Calculated properties

When Cu3Mo (space group P63/mmc, no. 194) is calculated with GGA-PBEsol, the DOS within ~0.2 eV of EF is 0.779 states/eV per atom.
When CuCoAl (space group P-62m) is calculated with PBEsol+SOC, the magnetization M is 0.19 μ_B/atom.
When Au3Cu3Ag (space group I4mm, no. 107) is calculated with r²SCAN+SOC, the mean atomic volume is 14.8 Å3/atom.
We ran GGA-PBEsol on Sn2Co3Ni6Pd (space group P-3m1, no. 164) (on the lattice of PdNi6Au3Sn2) and found that its avg. NN distance rNN is 2.536 Å and its Co-site bond distance averaged over the first neighbor shell is 2.774 Å.
We ran r²SCAN+rVV10 on CoNi3Sn2 (space group P-3m1) (-1.2% biaxial strain in the (0001) plane) and found that its DOS within ~0.2 eV of EF is 0.645 states/eV per atom.
When tetragonal CHN (at 0.5 GPa) is calculated with PET-OMAD-S+D3(BJ) (machine-learned potential), the mean atomic volume is 11.6 Å3/atom.
We ran HSE on PtSbSe (space group Pmn21, no. 31) and found that its DOS within ~0.2 eV of EF is 0.405 states/eV per atom.
When Rb3SbF6 (space group R3) (-1% biaxial strain in the (0001) plane) is calculated with r²SCAN, the effective mass of electrons is 1.95 m₀.
When FePd4Au (space group Pmmm) (spins up-up-down-down) is calculated with r²SCAN, the magnetization M is 0.00 μ_B/atom.
When carbon ditelluride (space group P42/mnm, no. 136) is calculated with DD-RSH-CAM, the calculated band gap Eg is 1.47 eV.
We ran mBEEF on V4Ag3CuO12 (space group Immm, no. 71) and found that its calculated band gap Eg is 0.00 eV.
We ran PET-MAD-S 1.6+D3(BJ) (machine-learned potential) on ordered CdSe0.5Te0.5 (space group P-4m2, no. 115) and found that its polycrystalline shear modulus in the Voigt-Reuss-Hill approximation is 13.48 GPa, its polycrystalline Young's modulus (Hill) is 36.69 GPa, its energy difference ΔE with respect to the Pmn21 phase is 4.13 meV per atom, its Poisson's ratio (Hill) is 0.361, its isotropic aggregate VP is 3.293 km s⁻¹ and its polycrystalline transverse sound velocity is 1.538 km s⁻¹.
When Ga6Au3Pd (space group P3m1, no. 156) is calculated with MACE-MPA-0 (machine-learned potential), the polycrystalline shear modulus in the Voigt-Reuss-Hill approximation is 9.95 GPa, the polycrystalline Young's modulus (Hill) is 28.50 GPa, the C11 is 70.75 GPa, the C12 is 65.26 GPa, the C13 is 60.44 GPa and the C33 is 124.3 GPa.
When cesium lead iodide dibromide (space group Cmc21, no. 36) is calculated with GGA-PBEsol, the effective mass of electrons is 0.52 m₀.
When Al2GaAu2 (space group Cmc21, no. 36) is calculated with HSEsol, the calculated band gap Eg is 0.00 eV.
When Zn5MgS6 (space group C222, no. 21) (-3% uniaxial strain along [001]) is calculated with WC, the directionally averaged hole effective mass (harmonic mean) is 0.416 m₀ and the median ħω of optical transitions is 6.093 eV.
When AlTiBr6 (space group R-3, no. 148) is calculated with r²SCAN (remark: doubtful: the run may have ended in a false, metastable or unconverged electronic or spin state), the DOS within ~0.2 eV of EF is 0.542 states/eV per atom.
When C6H12N2O4Sn (space group C2/c, no. 15) is calculated with HSE, the calculated band gap Eg is 5.12 eV.
We ran r²SCAN+SOC on V3Al (space group Pm-3n) and found that its mean atomic volume is 13.7 Å3/atom.
We ran r²SCAN on LaTiAgN (space group Cmcm) and found that its volumetric mass density is 7.009 g cm⁻³, its avg. NN distance rNN is 2.381 Å, its unit-cell edge length a is 3.366 Å, its b is 20.63 Å, its unit-cell parameter c is 4.214 Å and its average Ti-site bond length (4 nearest neighbors) is 2.114 Å.
We ran r²SCAN on LiCdPS4 (space group I-4) and found that its effective mass of electrons is 1.42 m₀.
When ZnPt5P (space group P4/mmm, no. 123) (at 10 GPa) is calculated with r²SCAN, the DOS within ~0.2 eV of EF is 0.402 states/eV per atom.
We ran GGA-PBEsol on TiMnAgS4 (space group Imma, no. 74) and found that its mean atomic volume is 18.3 Å3/atom.
We ran GGA-PBEsol on InMnNb (space group P63/mmc, no. 194) (remark: doubtful) and found that its spin polarisation in the vicinity of the Fermi level is -10.11 %.
We ran GGA-PBEsol on SnPt6Sr2 (space group C2/m, no. 12) and found that its lowest optical phonon frequency at Γ (imaginary shown as negative) is 66.07 cm^-1.
When AlCuCoTi (space group F-43m, no. 216) is calculated with PET-OMat-S (machine-learned potential), the lowest optical phonon frequency at Γ (imaginary shown as negative) is 125.0 cm^-1.
We ran PET-OMat-S (machine-learned potential) on fcc aluminum and found that its bulk modulus B0 is 76 GPa. In experiments on it, the bulk modulus is 70 GPa (approximate).
When SnGeS2Se2 (space group Cm) is calculated with PET-MAD-S 1.6+D3(BJ) (machine-learned potential), the heat of formation is -0.36 eV atom⁻¹.
We ran r²SCAN+D3(BJ) on C4H3Cl2NS (space group P21/c) (remark: without LO-TO splitting) and found that its top zone-centre optical mode is 3228 cm^-1.
When Na2SrSnSe4 (space group I-42m) is calculated with r²SCAN, the volumetric mass density is 4.072 g cm⁻³, the avg. NN distance rNN is 2.695 Å, the unit-cell edge length a is 7.665 Å, the unit-cell parameter c is 7.888 Å and the average Na-site bond length (4 nearest neighbors) is 2.830 Å.
When MgCdAgInS4 (space group Cm) (+3.6% shear strain between [001] and [010]) is calculated with HSE, the calculated direct gap Eg,dir is 1.552 eV and the median ħω of optical transitions is 7.010 eV.
When Ga4InP2As3 (space group Imm2, no. 44) (-2% uniaxial strain along [010]) is calculated with SG4, the directionally averaged hole effective mass (harmonic mean) is 0.296 m₀.